First-principles data

In experiments on Nb2O5 (phase not stated), the formation enthalpy is -1900.8 kJ/mol (298 K). We ran r2SCAN+rVV10 on orthorhombic Nb2O5 [Pmmn] (remark: doubtful: it includes the strain energy of another functional's geometry) and found that its ΔEf is -2.96 eV atom⁻¹. When NbCoMo4 [Cmm2] is calculated with PBEsol, the calculated electronic band gap is 0.00 eV. When rhombohedral ScIn2AlN4 [R3m] is calculated with PBEsol, the c33 is 412.8 GPa, the c44 is 108.3 GPa, the Poisson's ratio (Hill) is 0.257, the longitudinal wave velocity of the polycrystalline aggregate is 7.367 km s⁻¹, the transverse sound velocity vt of the polycrystalline aggregate is 4.215 km s⁻¹ and the θD from the mean sound velocity is 624.7 K. We ran GFN1-xTB (tight binding) on hexagonal BP [P-6m2] (uniaxially strained by -2% along [1-100]) and found that its strain energy is 7.132 meV per atom and its axial stress under uniaxial loading (tensile positive) is -7.182 GPa. We ran PET-OMat-S (machine-learned potential) on tetragonal Pt4Pd3Si [I4/mmm] and found that its minimum optical phonon frequency ω_min at the Γ point (imaginary modes negative) is 62.71 cm-1. When cubic MgCuNiAl [F-43m] is calculated with HSE06 (remark: without LO-TO splitting), the maximum zone-center phonon frequency (no LO-TO splitting) is 319 cm-1. We ran SevenNet-l3i5+D3(BJ) (machine-learned potential) on orthorhombic LuScS2BrCl [Pmm2] and found that its bulk modulus K is 30 GPa. We ran MACE-MPA-0 (machine-learned potential) on rhombohedral Sn2Ge2SSe3 [R3m] (uniaxially strained by +0.75% along [11-20]) (remark: doubtful: it relaxed to a cell whose proportions differ from the given one's by over 8%) and found that its atomic volume is 25.1 Å^3/atom. When orthorhombic Ba6ZrSe5S3 [Fmm2] is calculated with optB88-vdW, the calculated electronic band gap is 1.96 eV. We ran HSE06 on MgHg4Se4Te [I-4m2] (+3.6% biaxial strain in the (001) plane) and found that its calculated Eg^dir is 0.254 eV. When rhombohedral LiIrSe2 [R-3m] is calculated with r2SCAN (remark: doubtful), the average high-frequency dielectric constant is 11.25 and the zero-frequency electronic refractive index (directional average) is 3.354. We ran PBEsol on hexagonal CeNiAs [P63/mmc] and found that its c13 is 67.34 GPa, its c33 is 158.2 GPa, its c44 is 59.25 GPa, its highest spin magnetic moment among all atomic sites is 0.586 μ_B, its Poisson's ratio (Hill) is 0.298 and its longitudinal wave velocity of the polycrystalline aggregate is 4.786 km s⁻¹.